First-principles data

| formula | symmetry | case | theory | remark | result | lab value |
|---|---|---|---|---|---|---|
| Zr3Nb2MoN6 | P-6m2 | W substituting for Nb, 1 in 8 | r2SCAN+SOC | doubtful: it includes the strain energy of another functional's geometry | ΔE_sub 2.26 eV | - |
| Ni3RhAl8 | Pm-3m | - | vdW-DF-cx | doubtful: it includes the strain energy of another functional's geometry | mixing energy relative to RhAl2 and NiAl2 in the Fm-3m structure 4.889 meV/atom | - |
| Mo2Ru5Co | P4/mmm | - | DFT (r2SCAN) | - | near-Fermi-level density of states (DOS, window half-width ≈ 0.4 eV) 0.921 states/eV per atom | - |
| (11-20) Pb4SnSSe4 surface | R3m | 6.4 Å film | DFT (r2SCAN) | - | IP 4.57 eV | - |
| RaAs2O6 | P-31m | (10-11) surface, 10.4 Å film | HISS+SOC | doubtful: it includes the strain energy of another functional's geometry | surface energy σ 0.55 J/m² | - |
| YFeSi | P4/nmm | (100) surface, 10.0 Å film | DFT-PBEsol | - | WF 3.59 eV | - |
| (100) Fe2PdNi2 surface | P4/mbm | 6.7 Å film | DFT (r2SCAN) | - | magnetic moment 1.61 μB/atom | - |
| (110) ScZr5Ru4 surface | P4/mmm | 9.2 Å film | DFT (r2SCAN) | - | mean nearest-neighbour (NN) spacing 2.735 angstrom; vertical distance between the film's topmost and bottommost nuclei 7.175 angstrom; shortest interatomic distance 2.628 angstrom | - |
| FeTeO3F | P21/c | neutral oxygen vacancy (V_O) (site 1 of 3), 48-atom cell | DFT-PBEsol | not the ground state | theoretical widest DOS gap near the Fermi level EF 0.368 eV; theoretical energy gap between occupied and unoccupied states 0.016 eV | - |
| Mn3CoSi | P213 | - | DFT (r2SCAN) | doubtful | B0 154 GPa | - |
| Sc2Se3 | - | sheet | HISS | - | electron affinity χ 4.62 eV | - |
| Cd4Zn2Se5Te | Cm | neutral cadmium vacancy (V_Cd) (site 4 of 4), 36-atom cell, from the pure elements | SevenNet-l3i5 (machine-learned potential) | - | ΔEf 2.31 eV | - |
| Ti8N4O | P-4m2 | neutral N vacancy (site 1 of 3), 26-atom cell | DFT (r2SCAN) | - | mean outward relaxation of the nearest neighbours around the defect 0.055 angstrom; maximum change in position of a host atom 0.104 angstrom | - |
| Ag2SnTiS4 | Pmn21 | (110) surface, 10.5 Å film | HISS | - | theoretical Eg (direct) 2.621 eV | - |
| LaTl5Te4 | C2/m | - | DFT (r2SCAN) | - | volume 38.4 Å³/atom | - |
| Y3RhZn2 | P4/mmm | neutral Y vacancy (8-fold site), 24-atom cell, from the pure elements | MS1 | doubtful: it includes the strain energy of another functional's geometry | ΔEf 2.48 eV | - |
| BaTiO3 | Amm2 | cadmium-for-titanium substitution (Cd_Ti), 1 in 8 | hybrid DFT (HSE06) | doubtful: the moment doesn't fit the electron count, so bands are partly filled on this k-mesh | theoretical widest DOS gap near the Fermi level EF 3.237 eV; theoretical energy gap between occupied and unoccupied states 0.000 eV; net spin magnetization integrated over the cell 1.5 μB; maximum site-projected spin moment 0.116 μB | BaTiO3 (P4mm): band gap = 3.3 eV (n-type) |
| (010) ordered InP0.5Sb0.5 surface | P21/m | 8.3 Å film | DFT (r2SCAN) | doubtful | near-Fermi-level density of states (DOS, window half-width ≈ 0.2 eV) 0.371 states/eV per atom | - |
| Y6Zn5Al | Cmmm | - | r2SCAN+SOC | - | near-Fermi-level density of states (DOS, window half-width ≈ 0.4 eV) 0.728 states/eV per atom | - |
| Sc2CrF8 | C2/m | (110) surface, 5.1 Å film | r2SCAN+rVV10 | - | IP 5.87 eV | - |
| Ag2HgSe2 | C2/m | neutral fluorine interstitial (F_i), 35-atom cell, from the pure elements | PET-MAD-S 1.6 (machine-learned potential) | - | ΔEf -2.15 eV | - |
| (010) Pd3Ni2 surface | C2/c | 13.1 Å film | DFT-PBEsol | - | WF 4.69 eV | - |
| Au3In4Sn2 | P-3m1 | - | HSEsol | - | near-Fermi-level density of states (DOS, window half-width ≈ 0.4 eV) 0.294 states/eV per atom | - |
| Ti2NiAl | I4/mmm | neutral aluminum vacancy (V_Al), 32-atom cell | DFT-PBEsol | doubtful: it relaxed to a cell whose proportions differ from the given one's by over 8% | near-Fermi-level density of states (DOS, window half-width ≈ 0.4 eV) 1.079 states/eV per atom | - |
| PdGa3 | - | (100) film, about 8 Å thick, with Cd for the outermost Ga | optB88-vdW | - | near-Fermi-level density of states (DOS, window half-width ≈ 0.2 eV) 0.380 states/eV per atom | - |
| Ag2AlTe3 | Cc | - | PET-OMat-S (machine-learned potential) | - | min. optical phonon freq. at Γ (imag. as negative) 25.84 1/cm | - |
| (10-11) Mo3N2 surface | R-3m | 7.3 Å film | hybrid DFT (HSE06) | - | WF 4.53 eV | - |
| (11-20) CsBr3 surface | R-3m | 16.0 Å film | r2SCAN+D3(BJ)-ATM+SOC | - | electron affinity χ 4.23 eV | - |
| Co3Ag2Al | C2/m | - | SOGGA | - | theoretical VBM–CBM gap 0.00 eV | - |
| Pt2In3 | P-3m1 | sodium-for-indium substitution (Na_In) (6-fold site), 1 in 18 | DFT-PBEsol | doubtful | ΔE_sub 0.37 eV | - |
| TiSnPtS6 | Cm | sheet, 2 layers | r2SCAN+SOC | doubtful | electron effective mass m* 0.63 m_e | - |
| AlB3N4 | P-43m | - | r2SCAN+rVV10 | - | theoretical widest DOS gap near the Fermi level EF 4.118 eV; theoretical energy gap between occupied and unoccupied states 4.118 eV | - |